Computed values

Compound  Symmetry  measured  Functional  Result
V3Sc5Ca  #129  -  r²SCAN  magnetic moment 0.00 μB per atom
TaHf12Sr4TlO32  #1  -  HSE  average volume per atom 12.6 Å3/atom
Ni2C  #65  -  r²SCAN  D_calc 7.68 g cm⁻³; energy above the convex hull of competing phases 358 meV/atom; atomization energy per atom 5.28 eV per atom; N(EF) 0.36 per eV per atom
TiAlScO5  #2  -  r²SCAN  formation enthalpy -3.44 eV per atom
HgMn3  #115  -  r²SCAN  shear modulus 43 GPa; Young's modulus of elasticity 111 GPa
IrCu4O4  #71  -  r²SCAN  D_calc 7.67 g cm⁻³; energy above the convex hull of competing phases 130 meV/atom; atomization energy per atom 4.34 eV per atom; N(EF) 0.28 per eV per atom
WO7N2  #1  -  r²SCAN+rVV10  D_calc 4.13 g cm⁻³; energy above the convex hull of competing phases 25 meV/atom; atomization energy per atom 4.84 eV per atom
Ag2SiO3  Cmc21  Ag2SiO3 (orthorhombic, P212121): density = 6070 kg/m³  r²SCAN  D_calc 6.02 g cm⁻³; energy above the convex hull of competing phases 48 meV/atom